Calculated properties

r2SCAN with semicore states run on melt-quenched amorphous InGaZnO4 (quench rate 3 K/ps), O atom (bonded to 2 In and 2 Ga at 1.86 to 2.40 Å), undefected host, quenched structure no. 4 (remark: such values missed their lab check; a learned potential made the glass) finished: nuclear quadrupole coupling constant C_Q of ¹⁷O = 4.44 MHz
HSE06-D3(BJ)//r2SCAN+rVV10 run on low-cristobalite SiO2(101) with 4.9 single silanol groups per square nanometre, reaction O-H* + B2H6 → O-B2H5* + H2 (first ligand exchange), A = 1.63 nm² per surface cell (remark: not checked against measurements; other bonds change too) finished: ΔE_rxn from the separated reactants to the separated products = 0.12 eV, pre-desorption reaction energy, from separated reactants to adsorbed products = 0.02 eV, energy required to desorb the gaseous product = 0.10 eV